Simulation summary

amorphous InGaZnO4 (cooled at 270 K/ps), O atom (bonded to 1 Ga and 3 Zn; 2.95 Å from the defect) at an O vacancy holding one H (charge +1; as H on metal; the missing O was bonded to 1 In, 1 Ga and 2 Zn; nearest metals Zn at 1.6 Å, In at 2.2 Å, Zn at 2.6 Å, Ga at 3.1 Å and In at 3.4 Å)
functional: r²SCAN
remark: such values missed their lab check; a learned potential made the glass; includes a lasting rearrangement of the glass; the sign means little, as η is near 1
¹⁷O quadrupole coupling C_Q (eQV_zz/h): 3.19 MHz
asymmetry parameter of the nuclear quadrupole interaction: 0.98